DFT results

Crystal  Case  Theory  Remark  d_min(W–W) [Å]  Largest bond length d(W–W) [Å]  W–Cl(ads) bond length [Å]
bare W(110) surface  surface W atom (bonded to 10 W, and to Cl of the adsorbate; level with the adsorbate-free surface's top heavy atom; one of 4 alike) beside reacted BCl3 (split into BCl (on W) and 2 × Cl (on W)), coverage 0.88 per nm²  r²SCAN+rVV10  other products may be lower  2.66  3.18  2.46